- Y2PbSnGe2 in Pmmn: r²SCAN formation energy ΔEcp relative to the most competing phases 66 meV per atom, D(EF) 0.45 per eV per atom
- Li2Zn5TiS8 in P-4: r²SCAN formation energy ΔEcp relative to the most competing phases 79 meV per atom
- BiGaO3 (bismuth gallium oxide) in Cmc2_1, No. 36: r²SCAN formation energy ΔEcp relative to the most competing phases 57 meV per atom
- CeY11Co35GaB24 in Amm2, No. 38: r²SCAN formation energy ΔEcp relative to the most competing phases 56 meV per atom
- Zr4Nb4Si8Sb4Se3S in P4mm, No. 99: r²SCAN formation energy ΔEcp relative to the most competing phases 10 meV per atom, D(EF) 0.19 per eV per atom
- NaSrP (sodium strontium phosphide) in F-43m, No. 216: r²SCAN formation energy ΔEcp relative to the most competing phases 17 meV per atom
- Th-Rh-Pt-Ga compound Th2Rh2Pt4Ga in C2/m, No. 12: r²SCAN (remark: with spin-orbit coupling) formation energy ΔEcp relative to the most competing phases 41 meV per atom
- Ca7Sc2O10 (calcium scandium oxide) in P-1, No. 2: r²SCAN formation energy ΔEcp relative to the most competing phases 40 meV per atom
- Pd-Cu-Au-Zn compound PdCu6Au6Zn3 in P4/mmm, No. 123: r²SCAN (remark: with spin-orbit coupling) formation energy ΔEcp relative to the most competing phases 41 meV per atom
- CoTi3O7 (cobalt titanium oxide) in P-1, No. 2: r²SCAN formation energy ΔEcp relative to the most competing phases 27 meV per atom
- CaMgTe2 (calcium magnesium telluride) in R-3m, No. 166: r2SCAN+rVV10 formation energy ΔEcp relative to the most competing phases 34 meV per atom
- NaSr2(SO4)(SeO4)(OH) in P3_121, No. 152: r²SCAN formation energy ΔEcp relative to the most competing phases 46 meV per atom
- Yb2GeS4 in Pnma, No. 62: r2SCAN+rVV10 (remark: with spin-orbit coupling) formation energy ΔEcp relative to the most competing phases 57 meV per atom
- W3TeSe5 in Cm, No. 8: r2SCAN+rVV10 formation energy ΔEcp relative to the most competing phases 18 meV per atom
- ThP2O7 in P2_12_12_1, No. 19: r²SCAN formation energy ΔEcp relative to the most competing phases 12 meV per atom
- Hg8ZnTe9 (mercury zinc telluride) in C2, No. 5: r2SCAN+rVV10 (remark: with spin-orbit coupling) formation energy ΔEcp relative to the most competing phases 38 meV per atom